## Ga2 Mn6 Sn4 Tm1 [P6/mmm, hexagonal]
r2SCAN meta-GGA results
mean Bader basin volume (Tm): 16.2 Å³
mean Bader basin volume (Mn): 14.1 Å³
mean Bader basin volume (Ga): 19.3 Å³
mean Bader basin volume (Sn): 23.6 Å³